Formula; Case; Theory; Mo-C bond length in the transition state (breaking bond) [Å]; Rigid-slab imaginary frequency at the first-order saddle point, given as a positive number [cm⁻¹]; Q_ads^TS (Bader, net) [e]; ΔE_ZPE‡ for the forward reaction [eV]
CO loss from Mo(CO)6* to give Mo(CO)5* and CO* on Mo(110) with a pre-existing adlayer of 9.1 CO per nm²; 1.75 nm² cell; rev-vdW-DF2; 3.19; 64; -1.76; 0.02